When O on C's site in 3C-SiC (space group F-43m) (charge +2, no free-carrier scattering, 1e20 defects/cm³) is calculated with PBEsol (partly with r²SCAN force constants) + T-matrix and Boltzmann transport (remark: the same calculation in r2SCAN missed its lab check on dopants that give free carriers), the average phonon-defect scattering rate at 2 THz due to the mass difference only is 0.0015 ns⁻¹, the average phonon-defect scattering rate at 3 THz due to the mass difference only is 0.0081 ns⁻¹, the average phonon-defect scattering rate at 4 THz due to the mass difference only is 0.028 ns⁻¹, the average phonon-defect scattering rate at 6 THz due to the mass difference only is 0.18 ns⁻¹, the average phonon-defect scattering rate at 8 THz due to the mass difference only is 0.87 ns⁻¹ and the average phonon-defect scattering rate at 12 THz due to the mass difference only is 0.71 ns⁻¹.